Simulation summary

Formula  Symmetry  System  Theory  Result
Hf3Se2  I4/mmm  -  r²SCAN  volumetric mass density 10.55 g/cm³; formation energy with respect to competing phases 25 meV atom⁻¹; cohesive energy per atom 5.95 eV per atom; total DOS at the Fermi energy 0.29 per eV per atom
Na<sub>2</sub>Mn<sub>3</sub>O<sub>7</sub>  P-1  -  r2SCAN+U  ΔG_OH* 1.23 eV; O₂ evolution overvoltage 0.84 V; ΔG_O* − ΔG_OH* 2.07 eV; distance of the descriptor ΔG(*O) − ΔG(*OH) from 1.6 eV 0.47 eV
monoclinic cobalt monogermanide  -  Cl<sub>i</sub>  r²SCAN  E<sub>b</sub> of one added Cl atom -2.62 eV; excess volume of the cell with one added Cl atom over the pristine cell 21.6 Å^3; change in total magnetic moment of the cell on adding one Cl atom 1.86 μ_B
Sr16IrV7O32  P4/mmm  -  r2SCAN+U  bulk modulus B<sub>0</sub> 141 GPa